compound & system & method & remark & result \\
\hline
thermal ALD recipe for Ru on Ru(0001) that doses Ru(acac)2(CO)$_{2}$, O$_{2}$ and CH$_{3}$OH in that order & doses: 10 Pa for 2 s then 100 Pa for 10 s then 100 Pa for 10 s, with 5 s purges, acac: acetylacetonate & a mean-field microkinetic model on RPBE//rev-vdW-DF2 (worse than guessing on published processes) & this model missed its lab check; the model has no sink for the precursor's carbon, so any that stays limits growth; etching; that may be false, as this functional puts deposition too far uphill; etching may be this functional's error & net Ru GPC at 400 °C -1.1 atoms/nm² \\
RuH$_{2}$(PF$_{3}$)$_{4}$–purge–SiH$_{3}$N(CH$_{3}$)$_{2}$–purge sequence for thermal atomic layer deposition of RuSi on RuSi(110) (CsCl prototype, Ru/Si surface termination) & doses: 10 Pa for 2 s then 100 Pa for 10 s, with 5 s purges & a mean-field microkinetic model on RPBE//rev-vdW-DF2 (worse than guessing on published processes) & this model missed its lab check; growth from the precursor alone may be false; saturation is unsure, as dense layers rebuild the surface; no growth of RuSi, with solid C favoured; that may be false, as this functional puts deposition too far uphill; not yet steady & net Ru GPC at 200 °C 0.00 atoms/nm²; net Si GPC at 200 °C 0.00 atoms/nm² \\